Calculated properties

crystal & space group & system & method & remark & result \\
\hline
WNiSi & - & (001) film, about 10 Å thick (on the ordered crystal's own axes), with Ti for the outermost W & GGA-PBEsol & - & density of states within about 0.2 eV of the Fermi level 0.759 states/eV per atom \\
PtCoO2 & R-3m & W substituting for Pt, 1 in 7 & HSE & doubtful: differences from other cells or methods may come from unequal k-meshes, smearings or other settings & largest spin moment on one atom 1.200 μB \\
InAl$_2$BAs$_4$(11$\bar{2}$0) & R3m & 9.8 Å slab & r²SCAN & - & surface energy 0.48 J/m² \\
Ag$_2$GeS$_3$(010) & P2$_1$/c & 9.7 Å slab & TM & - & electron affinity 4.20 eV \\